Simulation summary

[MACE-MPA-0 (machine-learned potential)] tetragonal Li2TlAsSe4 (I-42m): ΔEf = -0.6 eV per atom